DFT results

| Crystal | Space group | Functional | Volume per atom [A^3/atom] |
|---|---|---|---|
| Cs2AgPbBr5Cl | I4mm | DFT-LDA | 32.1 |
| Ag2In4BiSbTe4 | C222 | PET-OMat-S (machine-learned potential) | 36.2 |
| Nb6Mo2CoNi3Cu4 | Fmm2 | GGA-PBEsol | 14.1 |
| Hf2TaRh3Zn6 | Cmm2 | r²SCAN | 15.4 |
| Ga5Al7 | C2/m | GGA-PBEsol | 16.7 |
| Sr4AgPtPd6Al8 | I-42m | r²SCAN | 20.3 |
| Sc3SnS2 | C2/m | PET-OMat-S (machine-learned potential) | 20.0 |
| ZnHgTe2 | Cm | GGA-PBEsol | 31.3 |
| MoSi2-type OsAl2 | - | PET-MAD-S 1.6+D3(BJ) (machine-learned potential) | 13.7 |
| RuSbS | P2_1 | PET-OMAD-S (machine-learned potential) | 18.1 |
| Hf4Ta3NbN4 | I4mm | SG4 | 13.8 |
| TaMoIr4Co2 | Pm | MACE-MPA-0 (machine-learned potential) | 14.0 |
| Hf3ZrO2 | Imma | r2SCAN+D3(BJ)-ATM | 15.5 |
| Zn4SSe3 | Cm | Stillinger-Weber (force field) | 22.1 |
| CaSnF6 | Fm-3m | r²SCAN | 18.8 |
| Ba2MgSi2O7 | P-421m | r²SCAN | 15.2 |